First-principles data

ZnO (P63mc) with Mo on 2.78% of the Zn sites (1.2×10²¹ cm⁻³), periodic array of neutral dopants, at the undoped r2SCAN lattice, site symmetry 3m, no spin-orbit coupling by TASK on r²SCAN geometries (remark: not checked against measurements; dopant states pin the Fermi level, so the carrier count is an estimate) → mean energy of the second-lowest majority-spin Mo d level in the conduction band (above the valence band edge) 3.72 eV, bottom of the second-lowest majority-spin Mo d level in the conduction band (above the valence band edge) 3.53 eV, top of the second-lowest majority-spin Mo d level in the conduction band (above the valence band edge) 4.04 eV, filling of the second-lowest majority-spin Mo d level in the conduction band 0.0 %, share on Mo of the second-lowest majority-spin Mo d level in the conduction band 58 %